* SiC: 4H-SiC with 2 N and 1 O added, and 1 C and 1 Si removed, in charge state −1, structure 7f45be: PBEsol relative energy (starting structure = 0) -3.38 eV
* HfO2: monoclinic HfO2 with 1 O and 1 H added, in charge state +1, structure 37b59a: PBEsol relative energy (starting structure = 0) 0.25 eV